Simulation summary

Compound, Case, Theory, Remark, Mo 3d5/2 XPS peak position on a Fermi-referenced binding-energy scale calibrated with one measured line [eV], Mo 3d5/2 relative binding energy (substrate line set to zero) [eV], Initial-state part of BE(Mo 3d5/2) − BE(substrate Mo 3d5/2) [eV], Relaxation contribution to the Mo 3d5/2 chemical shift with respect to the substrate peak [eV]
"Mo(110), with half a layer of O in threefold hollows (2×1)", "surface Mo atom (bonded to O and 10 Mo, and to O and C of the adsorbate; 1.1 Å below the adsorbate-free surface's top heavy atom) beside intact adsorbed butanal, coverage 0.89 per nm²", r²SCAN ΔSCF on r²SCAN+rVV10 geometries, "its lab check passed, but had no case like this", 228.33, 0.43, 0.52, -0.09